Formula & Space group & Theory & Result \\
\hline
VPd6Hg & P4/mmm & DFT (r2SCAN) & absolute local spin moment on V including SOC 1.29 μB \\
intermetallic NbV₂Pt & P4₂/mmc & DFT (r2SCAN) & absolute local spin moment on V including SOC 1.11 μB \\
Li2MgPuO4 & I-4m2 & r2SCAN+U & absolute local spin moment on Pu including SOC 3.35 μB \\
strontium ruthenium tantalum oxide (Sr₂RuTaO₆) & Fm-3m & DFT (r2SCAN) & absolute local spin moment on Ru including SOC 0.60 μB; total spin magnetic moment with spin-orbit coupling 0.99 μB per formula unit \\
Tl2PbPaBr8 & P2/m & r2SCAN+rVV10 & absolute local spin moment on Pa including SOC 0.89 μB; total spin magnetic moment with spin-orbit coupling 0.93 μB per formula unit \\
strontium iron americium oxide (Sr₂FeAmO₆) & Fm-3m & r2SCAN+U & absolute local spin moment on Fe including SOC 3.87 μB; absolute local spin moment on Am including SOC 3.91 μB; total spin magnetic moment with spin-orbit coupling 8.84 μB per formula unit \\
intermetallic MnCu₄Au₅ & P4/mmm & DFT (r2SCAN) & absolute local spin moment on Mn including SOC 4.17 μB; total spin magnetic moment with spin-orbit coupling 4.35 μB per formula unit \\
EuAuIn2 & Cmcm & DFT (r2SCAN) & absolute local spin moment on Eu including SOC 6.79 μB; total spin magnetic moment with spin-orbit coupling 6.98 μB per formula unit \\